Simulation summary

Q: What does DFT (r2SCAN) give for Er1 Pt3 (No. 221)?
A: The spectral reflectance R(λ) at 450 nm is 65 %, the spectral reflectance R(λ) at 550 nm is 56 %, the spectral reflectance R(λ) at 633 nm is 45 % and the spectral reflectance R(λ) at 650 nm is 45 %.